Computed values

Task: estimate the ωB97M-V/SMD//B3LYP-D4 result for aqueous-phase Ti–O bond scission by HF + H₃O⁺ in the TiO₂ model cluster Ti(OH)₃-OTi(OH)₃ (via initial addition of the incoming ligand to the metal, 1 M etchant as a preformed complex, 3 added explicit waters) (remark: this method missed its lab check; the metal has fewer neighbors than in many solids, so may react far more easily than its film; the metal may hold too few waters; ωB97M-V's barriers on metals are below measured ones; forms with a further bridge, which can be much lower, were left out).
Answer: free energy of activation ΔG_act (25 °C, max. rise from reactants or any prior minimum) 52.9 kJ/mol and log10(k_Eyring/s⁻¹) per bond at 25 °C with 1 mol/L pre-associated etchant 3.5

Q: What does LC-ωPBE-D3(BJ)/SMD//B3LYP-D4 give for Zr–O bond cleavage in ZrF₃-OZr(OH)₃ (a cluster model of ZrO₂) by HF in aqueous solution (with 3 extra explicit water molecules and 1 M etchant, route where the new group first attaches to the metal) (remark: this method missed its lab check; another path, with a much lower barrier, may be taken instead; the metal has fewer neighbors than in many solids, so may react far more easily than its film; the metal may hold too few waters; ωB97M-V's barriers on metals are below measured ones; forms with a further bridge, which can be much lower, were left out)?
A: The free energy of activation ΔG_act (25 °C, max. rise from reactants or any prior minimum) is 56.6 kJ/mol and the base-10 logarithm of the per-bond Eyring rate in s⁻¹ at 25 °C and an etchant concentration of 1 mol L⁻¹ is 2.9.

Task: estimate the ωB97M-V/C-PCM//B3LYP-D4 result for OH⁻-induced splitting of Ga(OH)F(H₂O)-OGa(OH)₂(H₂O) (Ga₂O₃ model cluster) at its Ga–O bond under aqueous conditions (3 more waters included explicitly, 1 mol dm⁻³ etchant, proceeds by hydrolysis) (remark: this method missed its lab check; the metal has fewer neighbors than in many solids, so may react far more easily than its film; the metal may hold too few waters; ωB97M-V's barriers on metals are below measured ones; forms with a further bridge, which can be much lower, were left out).
Answer: free energy of activation ΔG_act (25 °C, max. rise from reactants or any prior minimum) 20.8 kJ/mol and base-10 logarithm of the per-bond Eyring rate in s⁻¹ at 25 °C and an etchant concentration of 1 mol L⁻¹ 9.1

Task: estimate the PBE0-D3(BJ)/SMD//B3LYP-D4 result for hydrolytic cleavage of the silicon–germanium bond of the SiGe model compound SiH₂(OH)-Ge(SiH₃)₃ by H2O in an aqueous medium (3 additional explicit water molecules, pure water, associative mechanism) (remark: this method missed its lab check; ωB97M-V's barriers for Ge and SiGe are far above those from measured etch rates).
Answer: free energy of activation ΔG_act (25 °C, max. rise from reactants or any prior minimum) 55.3 kJ/mol and decadic logarithm of the Eyring–Polanyi rate per bond in s⁻¹ at 25 °C in neat water 3.1

Q: What does ωB97M-V/C-PCM//B3LYP-D4 give for the aqueous cleavage of the P-O bond of PO(OH)2-OPO(OH)2 (a cluster model of phosphosilicate glass) by F⁻ (3 further explicit waters, etchant at 1 mol/L, associative path) (remark: this method missed its lab check)?
A: The free energy of activation ΔG_act (25 °C, max. rise from reactants or any prior minimum) is 75.2 kJ/mol and the base-10 logarithm of the per-bond Eyring rate in s⁻¹ at 25 °C and an etchant concentration of 1 mol L⁻¹ is -0.4.

Task: estimate the r2SCAN-D4/SMD//B3LYP-D4 result for the aqueous cleavage of the Si-N bond of Si(NH2)2(OH)-NHSiH3 (a cluster model of silicon nitride) by NH2OH (by its O) (3 further explicit waters, etchant at 1 mol/L, associative path) (remark: this method missed its lab check; probably overstates the barrier, as another protonated group would leave first; ωB97M-V's Si-N barriers are far below those from measured etch rates).
Answer: free energy of activation ΔG_act (25 °C, max. rise from reactants or any prior minimum) 51.7 kJ/mol and base-10 logarithm of the per-bond Eyring rate in s⁻¹ at 25 °C and an etchant concentration of 1 mol L⁻¹ 3.7

Task: estimate the LC-ωPBE-D3(BJ)/SMD//B3LYP-D4 result for In-N bond oxidation in an aqueous medium with H₂O₂ as the oxidizing agent (InN represented by an In(OH)₂(H₂O)-NH₂ cluster) (multistep oxidation in 1 M etchant with 3 extra explicit solvent waters) (remark: this method missed its lab check; the metal has fewer neighbors than in many solids, so may react far more easily than its film; the metal may hold too few waters; ωB97M-V's barriers on metals are below measured ones).
Answer: free energy of activation ΔG_act (25 °C, max. rise from reactants or any prior minimum) 169.6 kJ/mol and base-10 logarithm of the per-bond Eyring rate in s⁻¹ at 25 °C and an etchant concentration of 1 mol L⁻¹ -16.9

Q: What does r2SCAN-D4/SMD//B3LYP-D4 give for the B(OH)₂-OSi(OH)₃ + H₃PO₄ reaction in water (B–O cleavage, borosilicate glass cluster model) (2 additional explicit water molecules, 1 M etchant, associative mechanism) (remark: this method missed its lab check)?
A: The free energy of activation ΔG_act (25 °C, max. rise from reactants or any prior minimum) is 49.2 kJ/mol and the base-10 logarithm of the per-bond Eyring rate in s⁻¹ at 25 °C and an etchant concentration of 1 mol L⁻¹ is 4.2.

Task: estimate the PBE0-D3(BJ)/SMD//B3LYP-D4 result for the aqueous reaction in which a water molecule, assisted by HF, cleaves the Si-Cl bond of Si(OH)₃-Cl (extra explicit waters: 3, etchant: 1 M, mechanism: associative, path: alternative to the lowest found) (remark: this method missed its lab check).
Answer: free energy of activation ΔG_act (25 °C, max. rise from reactants or any prior minimum) 52.7 kJ/mol

Q: What does ωB97M-V/SMD//B3LYP-D4 give for the aqueous cleavage of the Ge-H bond of GeH3-H by water (3 further explicit waters, in pure water, direct path with no adduct) (remark: this method missed its lab check; ωB97M-V's barriers for Ge and SiGe are far above those from measured etch rates)?
A: The free energy of activation ΔG_act (25 °C, max. rise from reactants or any prior minimum) is 187.8 kJ/mol and the decadic logarithm of the Eyring–Polanyi rate per bond in s⁻¹ at 25 °C in neat water is -20.1.

Q: What does ωB97M-V/SMD//B3LYP-D4 give for the aqueous cleavage of the Si-Si bond of Si(AsH2)(SiH3)(OH)-SiH3 (a cluster model of silicon with arsenic) by water (3 additional explicit water molecules, pure water, direct pathway without an adduct) (remark: this method missed its lab check)?
A: The free energy of activation ΔG_act (25 °C, max. rise from reactants or any prior minimum) is 109.0 kJ/mol and the decadic logarithm of the Eyring–Polanyi rate per bond in s⁻¹ at 25 °C in neat water is -6.3.

Task: estimate the LC-ωPBE-D3(BJ)/SMD//B3LYP-D4 result for Si–Cl bond scission by OH⁻(aq) in the SiH(SiH₃)₂–Cl cluster representing a halogen-etched Si surface (reactants plus 3 explicit H2O, etchant conc. 1 M, direct non-adduct route) (remark: this method missed its lab check; rough, as its top isn't a saddle).
Answer: free energy of activation ΔG_act (25 °C, max. rise from reactants or any prior minimum) 41.1 kJ/mol and base-10 logarithm of the per-bond Eyring rate in s⁻¹ at 25 °C and an etchant concentration of 1 mol L⁻¹ 5.6

Q: What does ωB97M-V/SMD//B3LYP-D4 give for OH⁻-induced splitting of Ga(OH)₂(H₂O)-OGa(OH)₂(H₂O) (Ga₂O₃ model cluster) at its Ga–O bond under aqueous conditions (3 more waters included explicitly, 1 mol dm⁻³ etchant, proceeds by hydrolysis) (remark: this method missed its lab check; the metal has fewer neighbors than in many solids, so may react far more easily than its film; the metal may hold too few waters; ωB97M-V's barriers on metals are below measured ones; forms with a further bridge, which can be much lower, were left out)?
A: The free energy of activation ΔG_act (25 °C, max. rise from reactants or any prior minimum) is 28.1 kJ/mol and the base-10 logarithm of the per-bond Eyring rate in s⁻¹ at 25 °C and an etchant concentration of 1 mol L⁻¹ is 7.9.

Q: What does PBE0-D3(BJ)/SMD//B3LYP-D4 give for the aqueous Al-N bond-breaking reaction between H₃PO₄ and the [Al(OH)₃-NH₂]⁻ cluster model of AlN in caustic solution (with 3 extra explicit water molecules and 1 M etchant, route where the new group first attaches to the metal) (remark: this method missed its lab check; the metal has fewer neighbors than in many solids, so may react far more easily than its film; the metal may hold too few waters; ωB97M-V's barriers on metals are below measured ones)?
A: The free energy of activation ΔG_act (25 °C, max. rise from reactants or any prior minimum) is 22.6 kJ/mol and the base-10 logarithm of the per-bond Eyring rate in s⁻¹ at 25 °C and an etchant concentration of 1 mol L⁻¹ is 8.8.

Q: What does ωB97M-V/C-PCM//B3LYP-D4 give for the aqueous cleavage of the Si-O bond of Si(OH)2F-OSi(OH)3 (a cluster model of SiO2) by water (helped by NH3) (3 further explicit waters, etchant at 1 mol/L, associative path) (remark: this method missed its lab check)?
A: The free energy of activation ΔG_act (25 °C, max. rise from reactants or any prior minimum) is 46.6 kJ/mol and the base-10 logarithm of the per-bond Eyring rate in s⁻¹ at 25 °C and an etchant concentration of 1 mol L⁻¹ is 4.6.

Q: What does r2SCAN-D4/SMD//B3LYP-D4 give for the aqueous cleavage of the Si-O bond of Si(CH3)2(OH)-OSi(OH)3 (a cluster model of a low-k organosilicate) by water (helped by H3PO4) (3 further explicit waters, etchant at 1 mol/L, an alternative to the lowest path found, direct path with no adduct) (remark: this method missed its lab check)?
A: The free energy of activation ΔG_act (25 °C, max. rise from reactants or any prior minimum) is 101.5 kJ/mol.

Task: estimate the ωB97M-V/SMD//B3LYP-D4 result for Si–C bond cleavage in Si(OH)F₂-CH₂SiH₃ (SiC or SiCO cluster model) via acid hydrolysis with H₃O⁺ in water (3 additional explicit water molecules, 1 M etchant, associative mechanism) (remark: this method missed its lab check; probably too high, as the hydronium must stay beside the bond).
Answer: free energy of activation ΔG_act (25 °C, max. rise from reactants or any prior minimum) 188.3 kJ/mol, base-10 logarithm of the per-bond Eyring rate in s⁻¹ at 25 °C and an etchant concentration of 1 mol L⁻¹ -20.2 and log10 of the dilute-limit bimolecular TST rate constant per bond in M⁻¹ s⁻¹ at 25 °C -20.2

Q: What does LC-ωPBE-D3(BJ)/SMD//B3LYP-D4 give for Si–H bond scission by HF₂⁻(aq) in the Si(OSiH₃)₃–H cluster representing the native oxide of Si (3 additional explicit water molecules, 1 M etchant, associative mechanism) (remark: this method missed its lab check)?
A: The free energy of activation ΔG_act (25 °C, max. rise from reactants or any prior minimum) is 92.1 kJ/mol and the base-10 logarithm of the per-bond Eyring rate in s⁻¹ at 25 °C and an etchant concentration of 1 mol L⁻¹ is -3.3.

Task: estimate the LC-ωPBE-D3(BJ)/SMD//B3LYP-D4 result for Si–Si scission by H2O(l) at SiH₂-Si in a Si(100) cluster model (edge site, H-terminated Si10 cage) (3 additional explicit water molecules, pure water, direct pathway without an adduct) (remark: this method missed its lab check; rough, as its top isn't a saddle).
Answer: free energy of activation ΔG_act (25 °C, max. rise from reactants or any prior minimum) 144.1 kJ/mol and decadic logarithm of the Eyring–Polanyi rate per bond in s⁻¹ at 25 °C in neat water -12.5

Q: What does ωB97M-V/C-PCM//B3LYP-D4 give for hydrolysis of the Si–O bond in Si(OH)₃-OTi(OH)₃ (titanium silicate cluster model) by water in aqueous solution (3 additional explicit water molecules, pure water, associative mechanism) (remark: this method missed its lab check; the metal has fewer neighbors than in many solids, so may react far more easily than its film; the metal may hold too few waters; forms with a further bridge, which can be much lower, were left out)?
A: The free energy of activation ΔG_act (25 °C, max. rise from reactants or any prior minimum) is 68.8 kJ/mol and the decadic logarithm of the Eyring–Polanyi rate per bond in s⁻¹ at 25 °C in neat water is 0.7.

Task: estimate the LC-ωPBE-D3(BJ)/SMD//B3LYP-D4 result for aqueous acid attack by H₃O⁺ on cluster-modeled low-k organosilicate (Si(OSiH₃)₂(OH)-CH₃) with hydrolytic Si-C bond rupture (3 extra explicit H2O, [etchant] = 1 M, dissociative mechanism) (remark: this method missed its lab check; probably too high, as the hydronium must stay beside the bond).
Answer: free energy of activation ΔG_act (25 °C, max. rise from reactants or any prior minimum) 194.2 kJ/mol and base-10 logarithm of the per-bond Eyring rate in s⁻¹ at 25 °C and an etchant concentration of 1 mol L⁻¹ -21.2

Task: estimate the ωB97M-V/SMD//B3LYP-D4 result for Si–Si bond cleavage in the SiGeSn cluster model Si(SiH₃)(SnH₃)(OH)-SiH₃ by HF₂⁻ in aqueous solution (extra explicit waters: 3, etchant: 1 M, mechanism: associative, path: alternative to the lowest found) (remark: this method missed its lab check; rough, as a constrained structure stands in for a saddle).
Answer: free energy of activation ΔG_act (25 °C, max. rise from reactants or any prior minimum) 84.9 kJ/mol

Q: What does r2SCAN-D4/SMD//B3LYP-D4 give for the aqueous cleavage of the As-O bond of As(OH)2-OAs(OH)2 (a cluster model of the native oxide of a III-V compound of As) by HF2⁻ (reactants plus 3 explicit H2O, etchant conc. 1 M, direct non-adduct route) (remark: this method missed its lab check)?
A: The free energy of activation ΔG_act (25 °C, max. rise from reactants or any prior minimum) is 54.1 kJ/mol and the base-10 logarithm of the per-bond Eyring rate in s⁻¹ at 25 °C and an etchant concentration of 1 mol L⁻¹ is 3.3.

Q: What does DLPNO-CCSD(T)/CBS//B3LYP-D4 plus ωB97M-V/SMD solvation give for the aqueous cleavage of the Si-O bond of SiF2-O in the ring SiF2O(SiH2O)2 (a cluster model of strained SiO2) by F⁻ (3 additional explicit water molecules, 1 M etchant, associative mechanism) (remark: this method missed its lab check)?
A: The free energy of activation ΔG_act (25 °C, max. rise from reactants or any prior minimum) is 48.7 kJ/mol and the base-10 logarithm of the per-bond Eyring rate in s⁻¹ at 25 °C and an etchant concentration of 1 mol L⁻¹ is 4.3.